Computed values

wurtzite AlN co-doped with Mg (4.17% of cation sites) and Ta (2.08% of cation sites), stress-free, one quasi-random Al45Mg2TaN48 cell by r²SCAN (remark: the same calculation in r2SCAN+rVV10 missed its lab check) -> high-frequency dielectric constant perpendicular to the c axis 4.28, ε∞,∥ 4.50
wurtzite GaN alloyed with B at 20.8% of the cation sites, stress-free, one quasi-random Ga38B10N48 cell by HSE06 (remark: the same calculation in r2SCAN+rVV10 missed its lab check) -> high-frequency dielectric constant perpendicular to the c axis 5.08, ε∞,∥ 5.28
wurtzite AlN alloyed with B at 12.5% of the cation sites, stress-free, one quasi-random Al42B6N48 cell by HSE06 (remark: the same calculation in r2SCAN+rVV10 missed its lab check) -> high-frequency dielectric constant perpendicular to the c axis 4.23, ε∞,∥ 4.40
wurtzite Al0.67Sc0.33N alloyed with B at 16.7% of the cation sites, (0001) film at 0% biaxial strain, one quasi-random Al24Sc16B8N48 cell by r²SCAN+rVV10 (remark: this method missed its lab check) -> high-frequency dielectric constant perpendicular to the c axis 5.30, ε∞,∥ 5.40
wurtzite AlN with Sc on 20.8% of the cation sites, stress-free, one quasi-random Al38Sc10N48 cell by GGA-PBEsol (remark: the same calculation in r2SCAN+rVV10 missed its lab check) -> high-frequency dielectric constant perpendicular to the c axis 5.10, ε∞,∥ 5.36
wurtzite AlN co-doped with Li (8.33% of cation sites) and Hf (16.7% of cation sites), stress-free, one quasi-random Al36Hf8Li4N48 cell by LDA (remark: the same calculation in r2SCAN+rVV10 missed its lab check) -> high-frequency dielectric constant perpendicular to the c axis 5.14, ε∞,∥ 5.42
wurtzite GaN with Ca on 16.7% of the cation sites and Ti on 16.7% of the cation sites, stress-free, one quasi-random Ga32Ca8Ti8N48 cell by r²SCAN (remark: the same calculation in r2SCAN+rVV10 missed its lab check) -> high-frequency dielectric constant perpendicular to the c axis 6.01, ε∞,∥ 6.14
wurtzite GaN alloyed with Y at 25% of the cation sites, stress-free, one quasi-random Ga36Y12N48 cell by r²SCAN+rVV10 (remark: this method missed its lab check) -> high-frequency dielectric constant perpendicular to the c axis 5.90, ε∞,∥ 5.95
wurtzite GaN with Gd on 33.3% of the cation sites, (0001) film at -1% biaxial strain, one quasi-random Ga32Gd16N48 cell by r²SCAN+rVV10 (remark: this method missed its lab check) -> high-frequency dielectric constant perpendicular to the c axis 6.24, ε∞,∥ 6.29
wurtzite GaN with Mg on 16.7% of the cation sites and Si on 16.7% of the cation sites, stress-free, one quasi-random Ga32Mg8Si8N48 cell by r²SCAN+rVV10 (remark: this method missed its lab check) -> high-frequency dielectric constant perpendicular to the c axis 5.03, ε∞,∥ 5.19
wurtzite GaN with B on 12.5% of the cation sites, stress-free, one quasi-random Ga42B6N48 cell by GGA-PBEsol (remark: the same calculation in r2SCAN+rVV10 missed its lab check) -> high-frequency dielectric constant perpendicular to the c axis 5.79, ε∞,∥ 6.01
wurtzite AlN with Sc on 33.3% of the cation sites, (0001) film at +2% biaxial strain, one quasi-random Al32Sc16N48 cell by r²SCAN+rVV10 (remark: this method missed its lab check) -> high-frequency dielectric constant perpendicular to the c axis 5.02, ε∞,∥ 5.30